DFT results

According to HISS, near-interfacial H_i defect in an a-Y₂O₃/a-SiO₂ stack (on the a-SiO₂ side, 1.3 Å from interface 1, bonds: 1 O at charge +1, 1 Si at charge -1) (remark: one site in one model; shallow levels aren't counted; includes a wider rearrangement of the stack) has a stable charge with the Fermi level at the VBM of amorphous Y2O3 of 1 e and a stable charge with the Fermi level at the CBM of amorphous Y2O3 of -1 e.